Calculated properties

PBE gives HfTaV4 in R-3m (-3% biaxial strain in the (11-20) plane) a cell volume per atom of 15.5 A^3/atom.